| Crystal | Functional | Remark | Segregation energy referenced to the solute's lowest-energy site in bulk Ru (negative values favor segregation) [eV] |
|---|---|---|---|
| H diffusion along the Σ13 (31-40)[0001] symmetric tilt grain boundary in hcp Ru | PBEsol | the same calculation in r2SCAN missed its lab check | -0.21 |